DFT results

formula  case  theory  remark  Cu 2p3/2 binding energy (referenced to the Fermi level, calibrated to one measured line) [eV]  ΔEB(Cu 2p3/2) relative to the substrate line [eV]
clean (100) surface of copper  surface Cu atom (bonded to 8 Cu, and to O of the adsorbate; 0.1 Å above the adsorbate-free surface's top heavy atom; one of 4 alike) beside reacted O3 (split into O (on Cu) and O2 (on Cu)), 0.99 nm⁻² coverage  PBEsol ΔSCF on r²SCAN+rVV10 geometries  other products may be lower  932.32  -0.49